Within r2SCAN+rVV10, a shorted capacitor of polar (Pca21) Hf0.5Zr0.5O2 (001) between Mo(110) electrodes (8 cation planes thick, ordered alloy, bcc Mo strained to fit the film, abrupt single-domain model, polarization counted from cubic fluorite, with 1/2 F added for each outermost cation at its top interface, polarized toward the top interface) (remark: not checked against measurements) is found to have a change in electron barrier height at the top interface relative to the stoichiometric interface of 0.34 eV.
a zero-bias MIM junction of FE Hf0.5Zr0.5O2(001) (Pca2_1) with W(110) on both sides (8 cation planes thick, ordered alloy, bcc W strained to fit the film, abrupt single-domain model, polarization counted from cubic fluorite, with 1 O removed for each outermost cation at its top interface, polarized toward the top interface) was studied in r2SCAN+rVV10 (remark: not checked against measurements), where its change in electron barrier height at the top interface relative to the stoichiometric interface equals -1.43 eV.